DFT results

HSE gives V_S^{×} in MgLi2GeS4 in I-4, No. 82 (calculated in a cell of 32 atoms) a calculated width of the largest electronic gap close to EF of 3.133 eV and a calculated electronic gap between occupied and empty levels of 3.133 eV. BLYP gives the (010) face of ordered Mg0.5Cd0.5Te in Cm, No. 8 (4.6 Å thin film) an E_vac − E_VBM of 5.3 eV. r²SCAN predicts that the (100) face of Au2Pd5V in I4/mmm, No. 139 (7.9 Å thin film) (remark: doubtful: it includes the strain energy of another functional's geometry) has a γ_surf of 1.5 J m-2. HSE gives the (11-20) face of Pb2SrTe3 in P-3m1, No. 164 (11.5 Å thin film) a mean distance to the closest neighbouring atom of 3.159 Å, a film thickness t from the outermost nuclear positions of 9.365 Å and a minimum atomic pair distance r_min of 3.065 Å. r²SCAN gives the (010) surface of Y2Hf2N3 in C2/m (6.7 Å film) a work function φ of 3.0 eV. HSE predicts that Ga substituting for B in LiBaBO3 in P21/c (1 in 8) (remark: doubtful: a label or description may not fit the structure that was computed) has a mean dopant-site bond length (CN = 3) of 1.799 Å. HSE gives a neutral S vacancy (next to 1 Nb and 2 Zr) in Zr3NbS8 in R-3m (24-atom cell) (remark: doubtful: the cell, or its vacuum, may be too small for this result) an electronic density of states near the Fermi level (within about 0.4 eV) of 0.309 states/eV per atom. GGA-PBEsol gives the (001) face of TaTi in P4/nmm, No. 129 (12.9 Å thin film) an electronic density of states near the Fermi level (within about 0.2 eV) of 1.574 states/eV per atom. r²SCAN gives V_In^{×} (site 2 of 3) in ordered In0.375Ga0.25Al0.375As in P222, No. 16 (calculated in a cell of 32 atoms) a calculated width of the largest electronic gap close to EF of 0.928 eV and a calculated electronic gap between occupied and empty levels of 0.000 eV. GGA-PBEsol predicts that the (110) face of Al3CuRu in I4mm, No. 107 (4.4 Å thin film) has a work function φ of 4.6 eV. MACE-MPA-0 (machine-learned potential) predicts that V_F^{×} (site 3 of 3) in PdF5 in C2/c, No. 15 (Pd-rich limit, 36-atom supercell) (remark: doubtful: it includes the strain energy of another functional's geometry) has an E_f of -0.1 eV. r²SCAN predicts that the (11-20) surface of Ti2InN in R-3m (9.2 Å film) has a γ_surf of 1.8 J m-2.